Simulation summary

formula  space group  case  method  remark  result  measured
1T-VSe2  -  at 1 GPa  LDA  -  magnetization M 0.12 μ_B/atom  -
Al2Cu  I4/mmm  -  HSE06  -  computed bandgap 0.00 eV  Al2Cu (Al2Cu type, I4/mcm): band gap 0 eV (a metal, no gap)
orthorhombic V3B4  Immm, No. 71  -1.5% uniaxial strain along [001]  PBEsol  -  density of states N(E) averaged over approximately EF ± 0.2 eV 0.401 states/eV per atom; E_strained − E_unstrained 3.792 meV per atom; uniaxial stress (tension positive) -9.896 GPa  -
hexagonal AlCuMg2  P6_3/mmc, No. 194  -  HSE06  -  density of states N(E) averaged over approximately EF ± 0.2 eV 0.236 states/eV per atom  -
Mg8SeTe7  Pmm2  -  HSE06  -  lattice parameter a 4.529 Å; b lattice parameter 9.061 Å; lattice parameter c 12.77 Å; mass density 3.697 g cm⁻³; average nearest-neighbour interatomic distance 2.743 Å; shortest Se–X distance (X in the first shell) 2.613 Å  -
tetragonal Ag2ScO4  I4_1/a, No. 88  +1% biaxial strain in the (001) plane  r2SCAN  doubtful: the average over energy may be far from the value at the Fermi level itself, and can even change the other way  density of states N(E) averaged over approximately EF ± 0.4 eV 0.507 states/eV per atom  -
monoclinic W2TaZrC4  C2/m, No. 12  at 1.5 GPa  r2SCAN  -  lattice parameter a 10.41 Å; b lattice parameter 3.145 Å; lattice parameter c 5.511 Å; mass density 12.83 g cm⁻³; average nearest-neighbour interatomic distance 2.178 Å; shortest Ta–X distance (X in the first shell) 2.199 Å  -
tetragonal Ga3CuBa  I4mm, No. 107  +0.8% biaxial strain in the (001) plane  r2SCAN  -  lattice parameter a 4.454 Å; lattice parameter c 10.82 Å; mass density 6.343 g cm⁻³; average nearest-neighbour interatomic distance 2.726 Å; shortest Cu–X distance (X in the first shell) 2.545 Å; longest center-to-vertex distance in the Cu coordination polyhedron 2.625 Å  -